## zinc-blende GaP, sulfur replacing phosphorus next to sulfur replacing phosphorus, charge +1, spin 1/2, about C2v symmetry, nucleus: P with 4 Ga at 2.32 to 2.36 Å, 6.0 Å from the atom with the most spin, mean of 2 alike
r2SCAN on HSE06 geometries results
remark: this charge is never the stable one; the isotropic part lacks core polarization
isotropic ³¹P hyperfine coupling constant: 62.6 MHz
b(³¹P) (A∥ = a + 2b): 2.97 MHz

## zinc-blende InP (F4̄3m, no. 216), nitrogen replacing phosphorus next to an interstitial hydrogen atom, charge 0, spin 1/2, about C3v symmetry, nucleus: P with 4 In at 2.55 to 2.56 Å, 6.34 Å from the atom with the most spin, mean of 3 alike
HSE06 results
remark: the isotropic part lacks core polarization
isotropic ³¹P hyperfine coupling constant: 49.6 MHz
b(³¹P) (A∥ = a + 2b): 4.95 MHz